Computed values

Formula & Space group & Case & Method & Remark & Result \\
\hline
HfMoN2 & P-6m2 & -0.8% biaxial strain in the (10-10) plane & MACE-MPA-0 (machine-learned potential) & - & energy relative to the unstrained cell 2.452 meV/atom; mean in-plane stress, positive in tension -4.497 GPa \\
Hf2 Nb1 O8 Zr1 & Pmm2, no. 25 & +2.4% [001] uniaxial strain, lateral dimensions fixed & PBEsol & - & energy relative to the unstrained cell 5.265 meV/atom; uniaxial stress, positive in tension 6.771 GPa \\
Cd6SSe5 & P3m1 & +1.12% shear strain between [0001] and [11-20] & Stillinger-Weber (force field) & - & energy relative to the unstrained cell 0.322 meV/atom; shear stress 0.339 GPa \\
N5 Sc3 Y2 & C2/m, no. 12 & +3% [100] uniaxial strain & PBEsol & - & energy relative to the unstrained cell 11.36 meV/atom; uniaxial stress, positive in tension 10.06 GPa \\
Al1 N4 Sc3 & R$\bar{3}$m, no. 166 & +1% [11$\bar{2}$0] uniaxial strain & PET-OMAD-S (machine-learned potential) & - & energy relative to the unstrained cell 1.215 meV/atom; uniaxial stress, positive in tension 3.699 GPa \\
WMo3N4 & P2/m & +2.4% biaxial strain in the (010) plane, other dimensions held & PET-OMAD-S (machine-learned potential) & - & energy relative to the unstrained cell 28.70 meV/atom; mean in-plane stress, positive in tension 18.66 GPa \\
Ga2 In2 S1 Se3 & - & sheet, biaxially strained in plane by +1.2% & PBE & - & energy relative to the unstrained cell 1.844 meV/atom; mean in-plane stress, positive in tension 0.865 N/m \\
Bi1 Ge2 Sb3 Te8 & Cm, no. 8 & -2.4% [100] uniaxial strain & PBEsol & - & energy relative to the unstrained cell 2.857 meV/atom; uniaxial stress, positive in tension -1.208 GPa \\
In4TeSeS2 & Pm & -2.25% biaxial strain in the (001) plane, other dimensions held & PBEsol & - & energy relative to the unstrained cell 5.989 meV/atom; mean in-plane stress, positive in tension -1.722 GPa \\
Nb1 P2 Ta1 & Imm2, no. 44 & -3% (010) biaxial strain & PBE & - & energy relative to the unstrained cell 29.63 meV/atom; mean in-plane stress, positive in tension -10.04 GPa \\
As1 In1 Ni6 & P4/mmm, no. 123 & -1% (001) biaxial strain & PBE & - & energy relative to the unstrained cell 1.772 meV/atom; mean in-plane stress, positive in tension -2.248 GPa \\
CdZnO2 & Pmc21 & +2.25% biaxial strain in the (010) plane, other dimensions held & PBEsol & - & energy relative to the unstrained cell 10.15 meV/atom; mean in-plane stress, positive in tension 5.237 GPa \\
HfO2 & P42/nmc & -3.6% biaxial strain in the (001) plane, other dimensions held & MACE-MPA-0 (machine-learned potential) & - & energy relative to the unstrained cell 59.07 meV/atom; mean in-plane stress, positive in tension -25.27 GPa \\
Ge4 Pb1 Si4 Sn3 & Cm, no. 8 & +1% [010] uniaxial strain, lateral dimensions fixed & r2SCAN & - & energy relative to the unstrained cell 0.906 meV/atom; uniaxial stress, positive in tension 1.233 GPa \\
rutile TiO2 & P42/mnm & +2.4% biaxial strain in the (100) plane & PBEsol & - & energy relative to the unstrained cell 11.84 meV/atom; mean in-plane stress, positive in tension 7.881 GPa \\
Au2 Ca3 Hg2 Sr3 & Amm2, no. 38 & +2% equibiaxial strain in (001), other strain components zero & PBEsol & - & energy relative to the unstrained cell 5.839 meV/atom; mean in-plane stress, positive in tension 1.534 GPa \\
CdBiO2Cl & P21/m & +1% uniaxial strain along [001], other dimensions held & PBE+D3(BJ) & - & energy relative to the unstrained cell 0.432 meV/atom; uniaxial stress, positive in tension 0.947 GPa \\
β′-AuZn & - & +2% (001) biaxial strain & AM05 & doubtful & energy relative to the unstrained cell 0.841 meV/atom \\
Pt5 Ta3 W2 & P4/mmm, no. 123 & -1.5% (001) biaxial strain & PET-OMAD-S (machine-learned potential) & - & energy relative to the unstrained cell 11.78 meV/atom; mean in-plane stress, positive in tension -8.111 GPa \\
C40 VSi$_{2}$ & P6$_{4}$22, no. 181 & -3% [11$\bar{2}$0] uniaxial strain & PET-OMat-S (machine-learned potential) & - & energy relative to the unstrained cell 12.30 meV/atom; uniaxial stress, positive in tension -10.68 GPa \\
open-framework Si (Si24) & - & -2.25% (001) biaxial strain & SCC-DFTB (tight binding) & - & energy relative to the unstrained cell 14.32 meV/atom; mean in-plane stress, positive in tension -4.757 GPa \\
Ge1 N4 Si1 Sn1 & Pm, no. 6 & +0.5% [100] uniaxial strain & PBEsol & - & energy relative to the unstrained cell 0.109 meV/atom; uniaxial stress, positive in tension 0.697 GPa \\
Ni1 Pd1 Si2 & Pmc2$_{1}$, no. 26 & +3% (100) biaxial strain & MACE-MPA-0 (machine-learned potential) & - & energy relative to the unstrained cell 11.80 meV/atom; mean in-plane stress, positive in tension 4.682 GPa \\
BaSrZrTiO6 & Pmm2 & +1.5% uniaxial strain along [001], other dimensions held & vdW-DF-C09 & - & energy relative to the unstrained cell 2.058 meV/atom; uniaxial stress, positive in tension 3.191 GPa \\